TaPt2 (I4/mmm)
functional: rev-vdW-DF2
formation energy: -0.78 eV/atom